gaseous WOBr3⁻, triplet, anion of: tribromooxotungsten by PBE0-D3(BJ)//ωB97X-D3(BJ) (remark: the singlet is spin-contaminated, so the true gap is probably about twice this) => singlet–triplet electronic energy gap (E_S − E_T) 0.27 eV
bare Cu(111), bis(ethylcyclopentadienyl)ruthenium adsorbed on a full inhibitor layer of 1,3-dimethylimidazol-2-ylidene (bound by IMe → C5H7N2* + ½ H2; 3.4 per nm²), less one molecule per cell,, 1.48 nm² cell by transition-state theory on r2SCAN+rVV10 (remark: not checked against measurements; with estimated vibrations) => Arrhenius activation energy of molecular desorption at 250 °C 0.77 eV, log10 of the pre-exponential factor for molecular desorption in s⁻¹ at 250 °C 18.2, log10 of the first-order rate constant for molecular desorption in s⁻¹ at 150 °C 9.1, log10 of the first-order rate constant for molecular desorption in s⁻¹ at 250 °C 10.9, log10 of the first-order rate constant for molecular desorption in s⁻¹ at 350 °C 12.0
a free-standing (100) film of 8 cation layers cut from tetragonal (P42/nmc) ZrO2, indexed on a 3.6 × 3.6 × 5.2 Å cell, with 1 NH3 taken up on each face per 37 Å² cell by r2SCAN+rVV10 (remark: not checked against measurements; it may have no barrier to the lower form; sensitive to the arrangement of H; only metastable) => relative change in interlayer spacing from the bulk value for cation layers 7 and 8 (layer 1 at the face with the higher vacuum level) -18.9 %
the reaction Mo(cyclo[CCHCHCHCHCH])* → Mo* + cyclo[CCHCHCHCHCH]* on Mo/N-terminated β-Mo2N(001) by r2SCAN+rVV10//rev-vdW-DF2 (remark: this method puts whole depositions too far uphill) => energy of reaction with all species adsorbed separately 0.38 eV